Calculated properties

Sn₂CuAu (P-6m2), +0.8% equibiaxial strain in (0001); RPBE; calculated bandgap energy: 0.0 eV